{"formula": "HfZrGe₂O₈", "sg": "I-4", "case": "neutral hafnium-on-germanium antisite defect (site 1 of 2), 24-atom cell", "xc": "GGA-PBE", "mean outward shift of the defect site's first shell of neighbours [Å]": 0.173, "largest shift of a host atom [Å]": 0.178}